Computed values

r²SCAN run on CrFeNi₂ (space group P4/mmm) finished: total magnetic moment per atom = 0.03 μ_B/atom
r²SCAN run on VMn₅C₃ (space group P2/m) (remark: the magnetic order is undecided) finished: maximum local magnetic moment = 2.61 Bohr magnetons, saturation magnetisation μ_0M_s = 1.60 T, abs((N_↑ − N_↓)/(N_↑ + N_↓)) at EF = 9 %, energetic preference for ferromagnetism over the lowest-lying alternative ordering = 0.0 meV per magnetic atom
r²SCAN+U run on Mn₂FeRuO₆ (space group R3), (101̄7) surface plane finished: specific surface energy = 1.15 J/m²
r²SCAN run on K₃SrF₅ (space group Cm) finished: atomic volume = 20.2 Å³ per atom
r²SCAN run on CaAg4MgO4 (space group P63/mmc) finished: formation energy = -1.19 eV atom⁻¹
r²SCAN+rVV10 run on BiSbOSeS (space group P4/nmm) finished: ρ_calc = 6.86 g/cm3, E_hull (compound itself excluded from the hull) = 122 meV/atom, cohesive energy = 3.41 eV atom⁻¹
HSE run on SrMgAsF (space group P4/nmm) finished: calculated minimum direct energy gap = 2.15 eV, calculated SOC-corrected band gap = 2.05 eV
r²SCAN+U run on Mg₂CoO₄ (space group P4₁22) finished: ρ_calc = 4.06 g/cm3, E_hull (compound itself excluded from the hull) = 49 meV/atom
HSE run on molybdenum(V) oxide (space group P1̄) finished: atomic volume = 16.0 Å³ per atom
r²SCAN run on BiRuTcO₆ (space group P312) finished: atomic volume = 12.8 Å³ per atom
r²SCAN+U+rVV10 run on NiCo5O12 (space group C2/m) finished: atomic volume = 9.8 Å³ per atom
r²SCAN+rVV10 run on chalcopyrite CdSnSb₂ finished: formation energy = -0.06 eV atom⁻¹
r²SCAN+rVV10 run on antimony arsenide (space group Pbam) finished: bulk modulus = 27 GPa
r²SCAN run on TiMnSi₂ (space group Pbam) finished: total magnetic moment per atom = 0.00 μ_B/atom
r²SCAN+rVV10 run on KAg₅Te₃ (space group P4₂/mnm) finished: bulk modulus = 35 GPa
r²SCAN+rVV10 run on Bi₂SnTe₅ (space group R3̄m) finished: formation energy = -0.21 eV atom⁻¹
r²SCAN+U run on Ni6SiO8 (space group Fm-3m) finished: total magnetic moment per atom = 0.00 μ_B/atom
r²SCAN run on RuTaO₅ (space group Pbam) finished: G = 104 GPa, elastic modulus (E) = 267 GPa
r²SCAN run on Na₃RhO₂ (space group Ibam) finished: formation energy = -1.06 eV atom⁻¹
r²SCAN+U run on FeMoF6 (space group P-3m1) finished: calculated minimum direct energy gap = 1.07 eV
HSE run on Ra2BaIrO6 (space group P-1) finished: calculated minimum direct energy gap = 1.95 eV
r²SCAN run on Rh₂Sn₆Ge (space group P3̄m1) finished: formation energy = -0.19 eV atom⁻¹
r²SCAN+rVV10 run on Ag₂InSbO₆ (space group Imma) finished: ρ_calc = 7.10 g/cm3, E_hull (compound itself excluded from the hull) = 84 meV/atom, cohesive energy = 3.95 eV atom⁻¹, density of states at the Fermi energy = 0.24 per eV per atom
r²SCAN+rVV10 run on InAlF4 (space group P4/mbm) finished: G = 23 GPa, elastic modulus (E) = 62 GPa